Simulation summary

In-Ga-Zn oxide (amorphous, 4:1:1 metal atomic ratio), H atom (neighbours In at 1.95 Å (which has 5 O), In at 2.00 Å (5 O), In at 2.29 Å (4 O); nearest O at 2.83 and 2.87 Å) at an O vacancy holding two H (charge 0; as two H on metals; the missing O was bonded to 3 In and 1 Zn; nearest metals In at 2.1 Å, In at 2.1 Å, In at 2.1 Å, In at 3.3 Å and In at 3.8 Å) | r²SCAN (remark: such values missed their lab check, which had only other elements; a learned potential made the glass; includes a lasting rearrangement of the glass) | ²H quadrupole coupling constant C_Q 0.041 MHz | quadrupole asymmetry parameter η 0.66